DFT results

At the HISS level, a •N≡Si2Ga dangling bond with an added F, near the interface of Si<sub>3</sub>N<sub>4</sub> on polar-face Al<sub>0.25</sub>Ga<sub>0.75</sub>N (Al<sub>0.25</sub>Ga<sub>0.75</sub>N(0001) metal face/a-Si<sub>3</sub>N<sub>4</sub> interface 1, 1.4 Å into the Si<sub>3</sub>N<sub>4</sub>) (remark: one site in one model; shallow levels aren't counted; a lower structure may be missing; the passivant doesn't stay bonded at the defect; the defect moves or rebonds away from this site; a nearby site is lower; a lower state of another sort isn't counted; the carrier is trapped on other atoms nearby) shows a stable charge with the Fermi level at the VBM of Al0.25Ga0.75N of 1 e and a stable charge with the Fermi level at the CBM of Al0.25Ga0.75N of -2 e.